Simulation summary

Task: estimate the r²SCAN molecular dynamics result for the recoil ejection of H from the surface of β-phase Si3N4(0001) with F at 6.0 per nm² and NH at 6.0 per nm² (kick 25° from the outward normal at a random open azimuth to the H atom, which has 1 H-N bond to the surface and lies 0.45 Å below the highest atom, 1.50 nm² cell at 0 K, one trajectory after a recoil of 5.845 eV).
Answer: local magnetic moment in the atomic spheres of the H at 2.02 fs 0.00 μB, local magnetic moment in the atomic spheres of the H at 5.49 fs 0.24 μB, local magnetic moment in the atomic spheres of the H at 42.12 fs 0.38 μB, local magnetic moment in the atomic spheres of the H at 49.06 fs 0.38 μB, local magnetic moment in the atomic spheres of the H at 54.45 fs 0.38 μB and local magnetic moment in the atomic spheres of the H at 60.73 fs 0.38 μB